| compound | case | method | remark | result |
|---|---|---|---|---|
| vacuum-separated Hf0.5Zr0.5O2 (201) slab containing 7 cation planes and constructed from the antipolar orthorhombic structure (space group Pbca) | hkl relative to a 10.0 Å × 5.2 Å × 5.1 Å cell, alternating Hf and Zr cation planes, unpassivated | one-shot HSE06 on r²SCAN+rVV10 orbitals and geometries | not checked against measurements; the k-mesh can miss a band edge | ionisation potential referenced to the higher of the two faces' vacuum levels 6.82 eV; ionization energy of the surface with the lower vacuum level 6.78 eV; electron affinity of the surface with the higher vacuum level 1.49 eV; electron affinity χ at the face with the lower vacuum level 1.45 eV; calculated bandgap energy (counting any surface states) 5.33 eV |
| freestanding (001)-oriented ZrO2 thin film 6 cation layers thick, cut from the ferroelectric orthorhombic Pca2_1 phase | polar axis along c, uptake of 2 HCl per face per 27 Å² cell, face polarity as cut | one-shot HSE06 on r²SCAN+rVV10 orbitals and geometries | not checked against measurements; the film left that phase as it relaxed, and what it became depends on the search; sensitive to the arrangement of H; the k-mesh can miss a band edge | surface ionization energy at the positive end of the polarization 8.67 eV; E_vac − E_VBM at the negative polar surface 8.68 eV; electron affinity (EA) on the face with positive polarisation charge 3.79 eV; E_ea (negatively polarised face) 3.79 eV; calculated bandgap energy (counting any surface states) 4.89 eV |
| slab model of the monoclinic HfO2 (011) surface (P21/c, free-standing, 8 cation layers) | ε_xx = ε_yy = +3%, clean slab | HSE06 on r²SCAN+rVV10 geometries | this method missed its lab check; the k-mesh can miss a band edge | ionization energy from the bulk VBM averaged over both surfaces 6.92 eV |
| freestanding (100)-oriented ZrO2 thin film 6 cation layers thick, cut from the ferroelectric orthorhombic Pca2_1 phase | polar axis c, 1×2 cell, bare, doped with 1 Al for Zr and 1 interstitial H per 51 Å² cell, dopants in the second cation layer | r²SCAN+rVV10 | not checked against measurements; the doped film is only metastable; the k-mesh can miss a band edge | dopant-side surface ionization potential 7.28 eV; ionization energy (IE) on the side opposite the dopants 7.58 eV; electron affinity (E_vac − E_C), near-dopant face 3.41 eV; electron affinity (E_vac − E_C), far face 3.72 eV; calculated bandgap energy (counting any surface states) 3.87 eV |
| unsupported (-201) thin film of β-phase (C2/m) Ga2O3 with a thickness of 8 cation layers | orientation given in the axes of a 12.2 × 3.0 × 5.8 Å cell, both faces clean | r²SCAN+rVV10 | the same calculation in HSE06 missed its lab check; the k-mesh can miss a band edge | ionization energy from the bulk VBM averaged over both surfaces 8.34 eV |
| a free-standing (10-10) film of 6 cation layers cut from wurtzite (P63mc) AlN | 2×1 cell, with 4 H2O taken up on each face per 31 Å² cell | r²SCAN+rVV10 | not checked against measurements; sensitive to the arrangement of H; the k-mesh can miss a band edge | ionization energy averaged over both surfaces 5.83 eV; electron affinity χ (two-surface average) 2.12 eV; calculated bandgap energy (counting any surface states) 3.71 eV |
| freestanding ZrO2 membrane with (101) faces and 6 cation layers, derived from the tetragonal P42/nmc polymorph | indexed on a 3.6 × 3.6 × 5.2 Å cell, bare, doped with 1 La for Zr and 1 interstitial H per 45 Å² cell, dopants in the middle layers | one-shot HSE06 on r²SCAN+rVV10 orbitals and geometries | not checked against measurements; the k-mesh can miss a band edge | ionisation potential referenced to the higher of the two faces' vacuum levels 7.93 eV; ionization energy of the surface with the lower vacuum level 7.59 eV; electron affinity of the surface with the higher vacuum level 2.61 eV; electron affinity χ at the face with the lower vacuum level 2.27 eV; calculated bandgap energy (counting any surface states) 5.32 eV |
| free-standing (112)-oriented anatase TiO2 film (I41/amd, 6 cation layers thick) | bare surfaces | r²SCAN+rVV10 | the same calculation in HSE06 missed its lab check; the k-mesh can miss a band edge | ionization energy from the bulk VBM averaged over both surfaces 8.18 eV |